Computed values

Crystal	Symmetry	Functional	Contrast of the mask's dense lines [%]	Mask's difference in best focus between two pitches [nm]
ScTiN2	R-3m, rhombohedral	Meep, on r2SCAN	98.2	5.6
Ca3AuSn3	C2/m, monoclinic	Meep, on r2SCAN	93.2	11.7
NiRhSn4	P4/mmm, tetragonal	Meep, on r2SCAN	92.9	11.9
hexagonal Laves phase ReBe2	-	Meep, on r2SCAN	94.3	7.7
PdO2 (palladium dioxide)	P4_2/mnm, tetragonal	Meep, on r2SCAN	93.1	16.9
Zr2Hg	I4/mmm, tetragonal	Meep, on r2SCAN	93.6	10.3
AlSnBi	I4mm, tetragonal	Meep, on r2SCAN+rVV10	93.4	18.8
layered perovskite Sr2MoO4	-	Meep, on r2SCAN	99.9	16.1
Ho2Tm2Co3	R-3m, rhombohedral	Meep, on r2SCAN	93.1	9.8
ScMn2	Cmcm, orthorhombic	Meep, on r2SCAN	93.7	13.4
Hf2Ni2Si3	Cmcm, orthorhombic	Meep, on r2SCAN	93.8	6.1
SrCo2B2	I4/mmm	Meep, on r2SCAN	98.9	5.9
FeCo5Al4	R-3m, rhombohedral	Meep, on r2SCAN	97.2	5.5
IrAl3	P6_3/mmc, hexagonal	Meep, on r2SCAN	93.1	5.6
Ti8Tl4CN3	P-3m1	Meep, on r2SCAN	93.6	8.7
Ba2GdReO6	Fm-3m, cubic	Meep, on r2SCAN	99.8	22.4
PrAlGe	I4_1md, tetragonal	Meep, on r2SCAN	92.3	12.2
MgCu2-type ZrZn2	-	Meep, on r2SCAN	90.6	10.9
Zr3Co8Cu	R3m	Meep, on r2SCAN	92.5	12.1
TiAsTe	Immm, orthorhombic	Meep, on r2SCAN+rVV10	94.2	8.6
Pd2MnSn	Fm-3m	Meep, on r2SCAN	96.7	6.4
MgRhBi	F-43m, cubic	Meep, on r2SCAN+rVV10	96.4	5.1